According to DFT (r2SCAN), Sc2Y2GaP5 (R-3m) has a density of states within about 0.2 eV of the Fermi level of 0.127 states/eV per atom. According to PET-MAD-S 1.6 (machine-learned potential), NbNiGe (Pnma) (+2% biaxial strain in the (001) plane, other dimensions held) has an energy relative to the unstrained cell of 13.76 meV/atom and a mean in-plane stress, positive in tension of 7.498 GPa. According to DFT (PBEsol), FeNi4Zn3 (P4/mmm) (+2% biaxial strain in the (001) plane, other dimensions held) has a net magnetic moment of 0.43 μB/atom. According to PET-OMat-S (machine-learned potential), TiBiO3 (Pm-3m) has a lowest optical phonon at the zone centre (negative if imaginary) of -86.05 cm⁻¹.